First-principles data

## IrZnTl2 (P42/mnm)
DFT-r2SCAN results
magnetization M: 0.00 μB/atom

## MoB2S4 (R3m), temperature: 400, grain: 100
Boltzmann equation in r2SCAN+rVV10 results
directionally averaged lattice thermal conductivity κL at 400 K from the r2SCAN phonon BTE: 62.67 W m⁻¹ K⁻¹
lattice thermal conductivity along the least conductive direction at 400 K (BTE, r2SCAN): 2.20 W m⁻¹ K⁻¹
κL,max/κL,min at 400 K (r2SCAN, BTE): 42.28
average relative linewidth ⟨Γ/ω⟩ at 400 K from the r2SCAN phonon Boltzmann equation: 0.40 %
off-diagonal fraction κOD/κL at 400 K (BTE, r2SCAN): 0.00 %
average lattice thermal conductivity at 400 K for a grain size of 100 nm (BTE, r2SCAN): 30.40 W m⁻¹ K⁻¹

## ordered Ba3V2Se0.5S7.5 (R3c, No. 161)
DFT-HSE06 results
calculated band gap: 2.45 eV

## As5K2Rh2Zn4 (I4/mmm, No. 139)
DFT-r2SCAN results
shear modulus μ: 24 GPa
E: 61 GPa

## AlAs4SiTlZn (I-4, No. 82), wavelength: 630, thickness: 600, diameter: 10, bias: 0.5, gap: HSE06, bands: semilocal
AMSET (on r2SCAN's bands) results
μn (photodiode): 1769.8 cm²/(V s)
μh (photodiode): 118.0 cm²/(V s)

## Al9C5Mn2N (P3m1, No. 156)
DFT-r2SCAN results
bulk modulus B0: 127 GPa

## HgO3Ta (P41212, No. 92), temperature: 300
DFT-r2SCAN results
lattice thermal conductivity along the most conductive direction at 300 K (BTE, r2SCAN): 2.15 W m⁻¹ K⁻¹
average LTC at 300 K excluding isotope scattering, from r2SCAN Boltzmann transport calculations: 1.80 W m⁻¹ K⁻¹
relative weight of four-phonon processes in the scattering of heat-conducting phonons at 300 K (r2SCAN Boltzmann transport): 10.8 %
mean free path above which phonons carry half of the heat at 300 K (Boltzmann transport, r²SCAN): 4.8 nm
lattice thermal conductivity along the a axis at 300 K from the Boltzmann transport equation with r2SCAN: 1.62 W m⁻¹ K⁻¹
phonon thermal conductivity along b at 300 K from r²SCAN Boltzmann transport calculations: 1.62 W m⁻¹ K⁻¹

## Cs4TiO4 (P-1)
DFT-HSE06 results
calculated band gap: 3.85 eV

## CaSbZr (P4/nmm, No. 129), spin-orbit: if heavy
the Boltzmann equation for a metal (r2SCAN, scaled by Ziman's formula, with PBEsol's spin-orbit correction) results
ρph(77 K) from Ziman's formula (r2SCAN, with any SOC correction): 4.35 μΩ-cm

## FeSc3O6 (Ia-3)
r2SCAN+U results
ρ: 4.12 g/cm3

## AgCs2Se4V (Fddd, No. 70)
r2SCAN+rVV10 results
shear modulus μ: 6 GPa
E: 15 GPa

## AuLa5Te4 (I4/m, No. 87), (110) slab
DFT-r2SCAN results
γ_surf: 0.64 J/m^2